Calculated properties

three-step thermal ALD of TaSi₂ with Ta(CH₃O)₅, SiCl₄ and H₂ pulses, in that order, on Si-terminated TaSi₂(101̄2), doses: 10 Pa for 2 s then 100 Pa for 10 s then 100 Pa for 10 s, with 5 s purges by a mean-field microkinetic model on RPBE//rev-vdW-DF2 (worse than guessing on published processes) (remark: this model missed its lab check; growth from the precursor alone may be false; the model has no sink for the precursor's carbon, so any that stays limits growth; saturation is unsure, as dense layers rebuild the surface; no growth of TaSi2; that may be false, as this functional puts deposition too far uphill) → net Si deposition per ALD cycle at 400 °C 0.00 atoms/nm², net Ta deposition per ALD cycle at 400 °C 0.00 atoms/nm²
thermal ALD of TiSi₂ on Si-terminated C54 TiSi₂(111) using TiI₄ followed by SiH₄, doses: 10 Pa for 2 s then 100 Pa for 10 s, with 5 s purges by a mean-field microkinetic model on rev-vdW-DF2 (worse than guessing on published processes) (remark: this model missed its lab check; some by-products' volatility is assumed; saturation is unsure, as dense layers rebuild the surface; self-limited growth) → net Si deposition per ALD cycle at 400 °C 4.8 atoms/nm², net Ti deposition per ALD cycle at 400 °C 2.4 atoms/nm²